Simulation summary

Task: estimate the ωB97M-V//ωB97X-D3(BJ) result for gaseous YCl2 (name: yttrium dichloride).
Answer: E(cation, optimized) − E(cation, neutral geometry) -0.10 eV and ΔE for anion relaxation from the neutral equilibrium structure -0.16 eV

Q: What does ωB97M-V//ωB97X-D3(BJ) give for gaseous BMe3(NMe3) (name: trimethyl(trimethylamine)boron)?
A: The E(cation, optimized) − E(cation, neutral geometry) is -1.17 eV.

Task: estimate the ωB97M-V//ωB97X-D3(BJ) result for gaseous AuMe2(PMe3) (name: dimethyl(trimethylphosphine)gold).
Answer: E(cation, optimized) − E(cation, neutral geometry) -0.53 eV and adiabatic minus vertical energy of the anion (relaxed anion is a loose complex of fragments) -1.51 eV

Q: What does ωB97M-V//ωB97X-D3(BJ) give for gaseous SiH(NiPr2) (name: (diisopropylamido)hydridosilicon)?
A: The E(cation, optimized) − E(cation, neutral geometry) is -0.46 eV.

Q: What does ωB97M-V//ωB97X-D3(BJ) give for gaseous NbCl4(NHMe) (name: tetrachloro(methylamido)niobium) (remark: the ion is at best metastable)?
A: The E(cation, optimized) − E(cation, neutral geometry) is -1.20 eV.

Task: estimate the ωB97M-V//ωB97X-D3(BJ) result for gaseous InH(OEt) (name: ethoxohydridoindium).
Answer: E(cation, optimized) − E(cation, neutral geometry) -1.13 eV and ΔE for anion relaxation from the neutral equilibrium structure -0.48 eV

Task: estimate the ωB97M-V//ωB97X-D3(BJ) result for gaseous RuH2(CO) (name: carbonyldihydridoruthenium) (remark: a ground state's spin is unsure).
Answer: cation relaxation energy (E_rearranged − E_neutral geometry) -0.58 eV

Q: What does ωB97M-V//ωB97X-D3(BJ) give for gaseous Ga(CH2SiMe3)Cl2 (name: dichloro(trimethylsilylmethyl)gallium)?
A: The E(cation, optimized) − E(cation, neutral geometry) is -0.69 eV.